Task: estimate the G0W0@ωB97X-D3(BJ)//ωB97X-D3(BJ) result for gaseous Zr(NHMe)(OMe)3 (name: trimethoxo(methylamido)zirconium) (remark: not checked against measurements).
Answer: binding energy of occupied level 13 (counted from the highest, with levels of like energy grouped) 15.3 eV, binding energy of occupied level 14 (counted from the highest, with levels of like energy grouped) 15.7 eV, binding energy of occupied level 15 (counted from the highest, with levels of like energy grouped) 21.0 eV, binding energy of occupied level 16 (counted from the highest, with levels of like energy grouped) 21.6 eV, binding energy of occupied level 17 (counted from the highest, with levels of like energy grouped) 26.1 eV and binding energy of occupied level 18 (counted from the highest, with levels of like energy grouped) 29.7 eV